DFT results

Formula & Case & Theory & Remark & Result \\
\hline
a bilayer of H-WSTe (Te-W-S from the bottom) on WSe2 in AbA BaB stacking & sites lettered from the bottom, anions in capitals, strained to a common lattice & r2SCAN+rVV10 & not checked against measurements & van der Waals gap (distance between facing atomic planes) 3.433 Å; potential step ΔV (upper minus lower vacuum) -1382.3 mV; interlayer shear mode frequency in the rigid-layer approximation 15.8 cm-1; rigid-layer compressional mode frequency 25.3 cm-1; electron transfer between the layers (positive when the upper layer gains electrons) -3.15 ×10¹² cm⁻² \\
a parallel bilayer of H-MoTe2 in AbA BcB stacking & under a vertical pressure of 2 GPa, sites lettered from the bottom, anions in capitals & optB86b-vdW & not checked against measurements; sensitive to the choice of valence shells & van der Waals gap (distance between facing atomic planes) 3.199 Å \\
bilayer of WSSe (S-W-Se from the bottom) on MoSSe (Se-Mo-S from the bottom) in AbA BaB stacking & stacking notation starts at the bottom, capitals mark anions, common in-plane lattice imposed on the layers & rev-vdW-DF2 & not checked against measurements; sensitive to the choice of valence shells & van der Waals gap (distance between facing atomic planes) 3.034 Å \\
R-stacked bilayer of trigonal prismatic WS2 with the top-layer anions directly above the bottom-layer metal atoms & biaxial strain ε = +1%, site order: bottom to top, uppercase = anion & optB86b-vdW & not checked against measurements; sensitive to the choice of valence shells & van der Waals gap (distance between facing atomic planes) 3.056 Å \\